At the r2SCAN level, orthorhombic Sc₄HfP₅ [Immm] shows a colour CIELAB (L*) of 70, a colour CIELAB (a*) of -2, a colour CIELAB (b*) of 0.00 and a colour CIELAB (C*) of 2.
According to r²SCAN+U+rVV10, KCuBr3 [P21/c] has a mean Bader basin volume (K) of 20.9 Å³, a mean Bader basin volume (Cu) of 12.5 Å³ and a mean Bader basin volume (Br) of 34.3 Å³.